First-principles data

Q: What does r2SCAN+rVV10 give for phenol adsorbed on bare Co(0001) (coverage 1.19 per nm², intact)?
A: The shortest C(adsorbate)-Co(surface) bond length is 2.01 Å, the largest change in C-C bond length on adsorption is 0.061 Å, the largest O-H bond length change, adsorbed minus free molecule is 0.014 Å and the largest C-H bond length change, adsorbed minus free molecule is 0.012 Å.